DFT results

As1 S6 Ta3 [P6_322, hexagonal] was studied in r2SCAN+rVV10, where its calculated density equals 7.22 g/cc, its E_hull (compound itself excluded from the hull) equals 85 meV/atom, its cohesive energy (E_coh) equals 5.66 eV/atom and its D(EF) equals 0.06 per eV per atom.